First-principles data

With LAK on r²SCAN geometries, we obtain for an O atom (bonded to 1 In and 4 Zn at 1.99 to 2.44 Å) in In-Zn-O in the amorphous phase (In:Zn at. ratio 1:3) (non-defective cell, melt-quench realization 4) (remark: such values missed their lab check; a learned potential made the glass) a ¹⁷O C_Q of 2.65 MHz.

Calculations on an O atom (bonded to 2 In and 1 Ga at 1.85 to 2.16 Å) in low-density non-crystalline InGaZnO4 (mass density 4.75 g/cm³) (non-defective cell, melt-quench realization 7) with r²SCAN with semicore states (remark: such values missed their lab check; a learned potential made the glass) yield a ¹⁷O C_Q of 5.29 MHz.